Calculated properties

* diamond cubic Si (Fd-3m), Sc on Si's site, net spin 1 μB at charge 0 and 0 μB at charge -1: r2SCAN (remark: such energies were too low in their lab check) vertical emission energy for radiative capture of an electron by the defect in charge state 0 0.40 eV, vertical absorption energy for exciting a valence band electron to the defect at charge 0 0.37 eV
* monoclinic Ga2O3, Li atom occupying a Ga lattice site, 4-fold O-coordinated Ga site, mean distance 1.84 Å, total magnetic moment 3 μB for q = +1 and 2 μB for q = 0, metastable configuration for q = 0: DD-r2SCAN (remark: the spin is unsure; the host also self-traps holes; such values missed their lab check) vertical emission energy for radiative hole capture at charge state 0 0.57 eV, vertical absorption energy for exciting a valence band electron to the defect at charge +1 3.25 eV
* monoclinic ZrO2, Hg atom occupying a Zr lattice site, overall spin moment 1 μB when the defect charge is -1, 0 μB when it is -2: r2SCAN (remark: one charge is never the lowest (negative U); the host also self-traps holes; such energies were too low in their lab check) vertical emission energy for radiative hole capture at charge state -2 0.23 eV, vertical absorption energy for exciting a valence band electron to the defect at charge -1 1.69 eV
* alpha-quartz SiO2 (P3221, #154), Re atom occupying a Si lattice site, overall spin moment 2 μB when the defect charge is +1, 1 μB when it is 0: r2SCAN (remark: such energies were too low in their lab check) vertical emission energy for radiative capture of an electron by the defect in charge state +1 2.01 eV, vertical optical transition energy for electron ionization at q = 0 4.82 eV, vertical emission energy for radiative hole capture at charge state 0 1.79 eV, vertical absorption energy for exciting a valence band electron to the defect at charge +1 4.60 eV
* alpha-Al2O3 (R-3c), Br on O's site, net spin 1 μB at charge +4 and 2 μB at charge +3, in a metastable form at charge +3: HISS (remark: it has rearranged away from the named sites; one charge is never the lowest (negative U); the spin is unsure; an unsure charge correction; such values missed their lab check) vertical emission energy for radiative capture of an electron by the defect in charge state +4 4.92 eV, vertical absorption energy for exciting a valence band electron to the defect at charge +4 4.52 eV
* Ge-I, vacancy-Bi pair (v_Ge–Bi_Ge), overall spin moment 1 μB when the defect charge is -2, 0 μB when it is -3: r2SCAN (remark: depends on the cell's size; one charge would lose its carrier to a band; such energies were too low in their lab check) vertical emission energy for radiative hole capture at charge state -3 0.44 eV
* monoclinic HfO2, C atom occupying an O lattice site, 3-fold Hf-coordinated O site, mean distance 2.08 Å, total magnetic moment 0 μB for q = +4 and 1 μB for q = +3, metastable configuration for q = +3: DD-r2SCAN (remark: it has rearranged away from the named sites; such values missed their lab check) vertical emission energy for radiative capture of an electron by the defect in charge state +4 2.02 eV, vertical optical transition energy for electron ionization at q = +3 4.85 eV
* beta-Si3N4, Cd atom occupying a Si lattice site, overall spin moment 1 μB when the defect charge is -1, 0 μB when it is -2: DD-r2SCAN (remark: such values missed their lab check) vertical emission energy for radiative capture of an electron by the defect in charge state -1 3.96 eV, vertical optical transition energy for electron ionization at q = -2 5.74 eV, vertical emission energy for radiative hole capture at charge state -2 1.21 eV, vertical absorption energy for exciting a valence band electron to the defect at charge -1 2.99 eV
* 4H-SiC, Be atom occupying a C lattice site, k configuration on the C sublattice, M(q = -1) = 1 μ_B, M(q = -2) = 0 μ_B: r2SCAN (remark: the same atoms are lower as another defect; such energies were too low in their lab check) vertical emission energy for radiative capture of an electron by the defect in charge state -1 0.32 eV, vertical optical transition energy for electron ionization at q = -2 1.10 eV, vertical emission energy for radiative hole capture at charge state -2 1.51 eV, vertical absorption energy for exciting a valence band electron to the defect at charge -1 2.29 eV
* zinc-blende SiGe (F-43m), interstitial B, an ordered alloy, net spin 1 μB at charge 0 and 0 μB at charge -1, in a metastable form at charge 0: DD-r2SCAN (remark: one charge is never the lowest (negative U); such values missed their lab check) vertical emission energy for radiative capture of an electron by the defect in charge state 0 0.29 eV, vertical optical transition energy for electron ionization at q = -1 0.87 eV, vertical emission energy for radiative hole capture at charge state -1 0.23 eV, vertical absorption energy for exciting a valence band electron to the defect at charge 0 0.81 eV
* wurtzite AlN (P63mc), C on N's site, net spin 1 μB at charge +4 and 0 μB at charge +3: DD-r2SCAN (remark: it has rearranged away from the named sites; one charge is never the lowest (negative U); a lower electronic state was found; an unsure charge correction; such values missed their lab check) vertical emission energy for radiative capture of an electron by the defect in charge state +4 4.35 eV, vertical absorption energy for exciting a valence band electron to the defect at charge +4 2.30 eV
* hexagonal GaN, H interstitial, overall spin moment 1 μB when the defect charge is 0, 0 μB when it is -1: HISS (remark: one charge is never the lowest (negative U); such values missed their lab check) vertical emission energy for radiative capture of an electron by the defect in charge state 0 0.43 eV, vertical optical transition energy for electron ionization at q = -1 2.69 eV, vertical emission energy for radiative hole capture at charge state -1 1.37 eV, vertical absorption energy for exciting a valence band electron to the defect at charge 0 3.62 eV
* bixbyite In2O3 (Ia-3), Al on In's site, on the In site with 6 O neighbours at a mean 2.18 Å, net spin 1 μB at charge +1 and 0 μB at charge 0, in a metastable form at charge +1: HISS (remark: such values missed their lab check) vertical emission energy for radiative capture of an electron by the defect in charge state +1 1.25 eV
* monoclinic ZrHfO4 (Pc, #7), Mg atom occupying a Hf lattice site, overall spin moment 1 μB when the defect charge is -1, 0 μB when it is -2: HISS (remark: one charge is never the lowest (negative U); the host also self-traps holes; such values missed their lab check) vertical emission energy for radiative hole capture at charge state -2 0.15 eV, vertical absorption energy for exciting a valence band electron to the defect at charge -1 3.25 eV
* hexagonal La2O3, missing O atom, 4-fold La-coordinated O site, mean distance 2.39 Å, total magnetic moment 1 μB for q = -1 and 2 μB for q = -2, metastable configuration for q = -1: r2SCAN (remark: one charge is never the lowest (negative U); the spin is unsure; the host also self-traps holes; such energies were too low in their lab check) vertical emission energy for radiative hole capture at charge state -2 3.24 eV
* cubic diamond (C), substitutional Ni atom, overall spin moment 0 μB when the defect charge is +2, 1 μB when it is +1: HSE06 (remark: such energies were too low in their lab check) vertical emission energy for radiative capture of an electron by the defect in charge state +2 4.82 eV, vertical absorption energy for exciting a valence band electron to the defect at charge +2 0.48 eV
* wurtzite ZnO (P63mc, #186), Ag atom occupying a Zn lattice site, overall spin moment 1 μB when the defect charge is 0, 0 μB when it is -1: HSE06 (remark: such energies were too low in their lab check) vertical emission energy for radiative capture of an electron by the defect in charge state 0 0.62 eV, vertical optical transition energy for electron ionization at q = -1 2.09 eV, vertical emission energy for radiative hole capture at charge state -1 0.45 eV, vertical absorption energy for exciting a valence band electron to the defect at charge 0 1.93 eV
* zinc-blende GaAs (F-43m, #216), missing As atom, overall spin moment 0 μB when the defect charge is +3, 1 μB when it is +2: DD-r2SCAN (remark: one charge is never the lowest (negative U); such values missed their lab check) vertical emission energy for radiative capture of an electron by the defect in charge state +3 0.83 eV, vertical absorption energy for exciting a valence band electron to the defect at charge +3 0.52 eV
* monoclinic ZnGaInO4 (P2/m, #10), Co atom occupying a Ga lattice site, ordered cations, spin moment of 3 μB in the +1 charge state and 4 μB in the 0 charge state: r2SCAN (remark: the spin is unsure; a lower electronic state was found; such energies were too low in their lab check) vertical emission energy for radiative capture of an electron by the defect in charge state +1 0.69 eV, vertical absorption energy for exciting a valence band electron to the defect at charge +1 1.10 eV